crystal	case	functional	remark	Al 2p3/2 core-level shift with respect to the substrate line [eV]	initial-state contribution to the substrate-referenced aluminum 2p3/2 binding-energy shift [eV]	final-state contribution to the Al 2p3/2 core-level shift relative to the substrate peak [eV]
clean α-Al₂O₃(0001) slab	surface Al atom (bonded to 3 O, and to F of the adsorbate; 0.4 Å above the adsorbate-free surface's top heavy atom; one of 2 alike) beside reacted NF3 (split into NO (with O from the slab, with no bond to the surface) and 3 × F (on Al)), coverage = 0.73/nm2	r2SCAN ΔSCF on r2SCAN+rVV10 geometries	its lab check passed, but had no case like this; other products may be lower	-0.52	-1.07	0.55